Calculated properties

According to r2SCAN meta-GGA, Na2PO3 (space group C2/m) has a net magnetic moment μ of 0.00 μB per atom.
According to r2SCAN+rVV10, CsNaMn2As2 (space group P4mm) has a net magnetic moment μ of 0.00 μB per atom.
At the r2SCANh level, NaRhS2 (space group R-3m) shows a net magnetic moment μ of 0.00 μB per atom.
At the r2SCAN meta-GGA level, NaW2O6 (space group P4/mmm) shows a net magnetic moment μ of 0.00 μB per atom.
At the r2SCAN meta-GGA level, MgMn2GaN (space group P4/mmm) shows a net magnetic moment μ of 0.00 μB per atom.
According to DFT (PBE), LiCoS2 (space group P-3m1) has a net magnetic moment μ of 0.00 μB per atom.
At the r2SCAN meta-GGA level, WBe22 (space group Fd-3m) shows a net magnetic moment μ of 0.00 μB per atom.
According to r2SCAN+rVV10, KNi3Te3 (space group Immm) (remark: the magnetic order is undecided) has a net magnetic moment μ of 0.27 μB per atom.
At the DFT (PBEsol) level, ZrNi4Rh (space group F-43m) shows a net magnetic moment μ of 0.00 μB per atom.
At the DFT (PBE) level, Heusler LaCu2In shows a net magnetic moment μ of 0.00 μB per atom.
At the r2SCAN meta-GGA level, Ac2CuGa (space group Fm-3m) shows a net magnetic moment μ of 0.00 μB per atom.
At the HSE06 hybrid DFT level, TiBAsO6 (space group C2) shows a net magnetic moment μ of 0.00 μB per atom.